Formula & Symmetry & System & Functional & Remark & Result \\
\hline
α-aluminum(III) oxide & - & substitutional bismuth on the aluminum site, M$_{tot}$ = 0 μ_B at q = 0, M$_{tot}$ = 1 μ_B at q = -1 & HISS & such values missed their lab check & relaxation energy in charge state 0, from the equilibrium geometry of charge state -1 1.63 eV; electron–phonon coupling strength (Huang–Rhys factor) in charge state 0, from the geometry of charge state -1 47; effective phonon energy at charge 0, 0/-1 configuration coordinate 29 meV; relaxation energy in charge state -1, from the equilibrium geometry of charge state 0 1.71 eV; electron–phonon coupling strength (Huang–Rhys factor) in charge state -1, from the geometry of charge state 0 54; effective phonon energy at charge -1, 0/-1 configuration coordinate 26 meV \\
Si2CN4 & Aea2 & interstitial Ni & r2SCAN with HSE06 band edges & a lower state may be missing; such peaks were too low in GaN & emission peak energy for radiative electron capture in charge state +1 1.20 eV \\
the reaction 5/2 HfSi(s) + SiHCl3(g) → 7/4 HfSi2(s) + 3/4 HfCl4(g) + 1/2 H2(g) & - & - & rev-vdW-DF2 & this method missed its lab check, putting depositions too far uphill & ΔE$_{elec}$ of reaction -0.91 eV; reaction free energy at 200 °C with each gas at 1 bar -1.11 eV; reaction free energy at 300 °C with each gas at 1 bar -1.15 eV; reaction free energy at 400 °C with each gas at 1 bar -1.18 eV \\
a-GaZnO (Ga:Zn = 1:2) & - & O atom (bonded to 1 Ga and 3 Zn; 3.34 Å from the defect) at an O vacancy holding one H (charge -1; as H on metal; the missing O was bonded to 3 Ga; nearest metals Ga at 1.5 Å, Ga at 1.9 Å, Ga at 2.0 Å, Zn at 2.5 Å and Zn at 3.4 Å) & LAK on r2SCAN geometries & such values missed their lab check; a learned potential made the glass; it may ionize in a larger cell; metals trap two of the electrons, and in HSE06 such forms are almost never as stable as charge +1 & ¹⁷O NMR quadrupolar coupling parameter C_Q 2.88 MHz \\
hexagonal Os (osmium) & P6$_3$/mmc, #194 & migration of the fluorine interstitial, in the (001) plane, where transport is slowest & r2SCAN + harmonic transition-state theory & not checked against measurements; most of the impurity would be trapped at vacancies, so a measured diffusivity would be lower; reaching this path from the most stable site may cost more & log₁₀ D (D in m²/s) at 100 °C -25.9; log₁₀ D (D in m²/s) at 400 °C -17.2; log₁₀ D (D in m²/s) at 800 °C -13.1; activation energy for diffusion from the Arrhenius slope at 400 °C 1.45 eV; log10 of the diffusion pre-exponential factor D$_0$ (m²/s) at 400 °C -6.3 \\
single Mg-for-Mo substitution 1.7 Å deep in the Si-terminated (10$\bar{1}$1) slab of hexagonal MoSi$_2$ & - & optimized geometry has Mg off its nominal site & BEEF-vdW on rescaled rev-vdW-DF2 geometries & the same calculation in rev-vdW-DF2 missed its lab check on pure metals & substitution energy of Mg for Mo relative to bulk Mg and bulk Mo 1.57 eV; energy change on moving the impurity to this site from an equivalent site 4.6 Å below the surface -1.17 eV \\
SiH$_2$Cl$_2$* → SiH$_2$Cl* + Cl* on Co/Si-terminated CoSi(100) with 3.4 preadsorbed CH$_2$CHCH$_2$ per nm² & - & surface cell area 1.17 nm² & harmonic transition-state theory on r2SCAN+rVV10//rev-vdW-DF2 & the same calculation in rev-vdW-DF2 missed its lab check on clean surfaces' barriers; the layer rearranges into a higher form than its reference, and a lower one may exist; the saddle has no imaginary mode on a rigid slab; the slab's lower magnetic state isn't used & common logarithm of the rate constant of the back reaction in s⁻¹ per site, at 300 °C and unit coverages 3.1 \\
amorphous SiO$_2$ with 4.1 F/nm² & - & ligand transfer F* + NbCl5 → Cl* + NbFCl4, which hands Cl to a top Si atom (originally bonded to 3 O and 1 F), 1.45 nm² surface cell & r2SCAN+rVV10 & one patch of a glass that a learned potential made; the surface is metastable, as it has a lower form & d_Cl-Si (new bond, product) 2.01 Å \\